Calculations on Sc5As2Se (space group Pnma) with r²SCAN+rVV10 yield a net magnetization of 0.0 Bohr magnetons per atom.
Calculations on orthorhombic Ba2InGaO5 (space group Imma) with r²SCAN for the defects, against the other code's G0W0 band edges yield a p-type doping limit above the G0W0 VBM of 0.75 eV and an n-type doping limit below the G0W0 CBM of 0.03 eV.
With r²SCAN+U, we obtain for monoclinic CrTi2F9 (space group Cm) a maximum local magnetic moment of 2.37 μB, a saturation magnetic polarisation J_s of 0.07 T and an energy advantage of parallel spin alignment over the best alternative arrangement of 5 meV per magnetic atom.
With optB86b-vdW, we obtain for cubic cesium silver bismuth bromide a volume of 36 Å^3/atom.
Calculations on NbIrTe4 (space group P2/m) with r²SCAN+rVV10 yield a depth of the highest occupied state below the vacuum level in an isolated layer of 4.39 eV, a work function difference ΔΦ between the two faces of a free-standing layer of 0.00 eV, a theoretical band gap shift of the free-standing single layer relative to the bulk of 0.00 eV, a net magnetic moment per unit area of a freestanding monolayer of 0 μB per nm² and an exfoliation energy per unit area of 23.4 meV Å⁻².
With r²SCAN, we obtain for tetragonal Pd4Au3In (space group I4/mmm) a K_0 of 160 GPa.
Calculations on triclinic Mg3CrV16O36 (space group P1) with r²SCAN+U (remark: the magnetic order is undecided) yield a net magnetization of 0.0 Bohr magnetons per atom.
With DD-r²SCANH with spin-orbit coupling, we obtain for BaLaCuS3 (space group Cmcm) a theoretical bandgap of 2.6 eV.
With HSE06, we obtain for orthorhombic CdTi2O5 (space group Cmcm) a smallest HSE06 direct gap between the first and second conduction bands near the band edge (up to 5 eV) of 0.12 eV.
Calculations on orthorhombic La5Pb4 (space group Pnma) with r²SCAN yield a mean energy for a set of vacant lattice sites of 1.47 eV.
With r²SCAN, we obtain for cubic Ti7MoCo16Ge8 (space group Fm-3m) a volume of 12 Å^3/atom.
With r²SCAN+rVV10, we obtain for rhombohedral La2GaTe (space group R-3m) a volume of 33 Å^3/atom.
With HSE06, we obtain for orthorhombic BaZn2O3 (space group Cmc21) a theoretical smallest direct gap of 3.55 eV.
With HSE06, we obtain for K2Si4O9 (space group P-1) a theoretical smallest direct gap of 6.36 eV.
Calculations on triclinic Pb24Ti7SnO40 (space group P1) with r²SCANh yield an enthalpy of formation of -1.9 eV/atom.
Calculations on the (111) surface plane of cubic rubidium aluminate (RbAlO2) (space group Fd-3m) with r²SCAN+rVV10 (remark: from the mean of two faces 0.8 eV apart; about 0.7 eV less on a face of like energy; the crystal distorts in a learned potential) yield an E_vac − E_CBM (semilocal DFT) of 0.50 eV and an E_vac − E_VBM (semilocal DFT) of 4.81 eV.
Calculations on Fe3Pd13 (space group Amm2) with r²SCAN yield an enthalpy of formation of -0.1 eV/atom.
With r²SCAN, we obtain for tetragonal SrPdAl6 (space group P4/mmm) a net magnetization of 0.0 Bohr magnetons per atom.
With r²SCAN, we obtain for the (001) surface plane of tetragonal Mg2Zr2Ti (space group I4/mmm) (remark: on (001), C next to Mg, H to Zr) a r2SCAN dissociative adsorption energy of CH4 (adjacent fragments) of 0.32 eV.
With r²SCAN, we obtain for Nd2CuO4-type La2PdO4 a calculated density of 7.16 g/cm^3, a decomposition energy ΔE_d (compound minus competing phases) of 43 meV per atom, a cohesive energy of 6.15 eV/atom and an electronic density of states at the Fermi level N(E_F) of 0.39 per eV per atom. In the lab, La2PdO4 (I4/mmm) shows a density of 7.177 g/cm³ (powder, X-ray).
Calculations on orthorhombic yttrium manganite with r²SCAN yield an elongation ratio of the Wulff shape of 1.1, a particle flatness (Wulff model) of 1.13, an area-weighted mean surface energy from the Wulff construction of 1.32 J/m2 and a formation energy E_f of 5 nm NPs of -2.909 eV/atom.
With r²SCAN+rVV10, we obtain for S2I2O11 (space group P21/c) a modulus of rigidity (G) of 15 GPa and a Young's modulus of 37 GPa.
Calculations on rhombohedral La7Ta3W4O30 (space group R3) with r²SCAN+rVV10 yield an enthalpy of formation of -3.3 eV/atom.
With HSE06+D3, we obtain for monoclinic Cu2TeSe3 (space group Cc) a volume of 22 Å^3/atom.